Formula  System  Method  Remark  Result
OH-terminated amorphous InGaZnO4 (6.9 OH nm⁻²)  C atom (bonded to 2 H and C, and to O of the surface) of intact adsorbed C2H4, coverage = 0.86/nm2  PBEsol ΔSCF on r²SCAN+rVV10 geometries  its lab check passed, but had no case like this; one small patch, and a learned potential made the glass; the surface is metastable, as it has a lower form; a bond of the surface opens  C 1s binding energy (referenced to the vacuum level of the adsorbate-free surface, calibrated to one measured line) 291.04 eV
clean (110)-oriented RuAl surface  C atom (bonded to H, 2 C and Ru; C-C 1.44 to 1.46 Å, C-Ru 2.12 Å; one of 2 alike) of intact adsorbed Ru(EtCp)2, coverage = 1.00/nm2  r²SCAN ΔSCF on r²SCAN+rVV10 geometries  its lab check passed, but had no case like this; partly dissociated, with a bond stretched by over 18%; at best metastable, as a reacted form is lower  C 1s binding energy (referenced to the Fermi level, calibrated to one measured line) 284.12 eV